Computed values

Formula	Symmetry	Functional	Remark	Energy of mixing ΔE_mix (reference states: CdHgZn2Se2Te2 and BeHgZn2Se2Te2, both in space group Pmm2) [meV per atom]
orthorhombic BeCdHg2Zn4Se4Te4	Fmm2, #42	PBE	doubtful: it includes the strain energy of another functional's geometry	4.771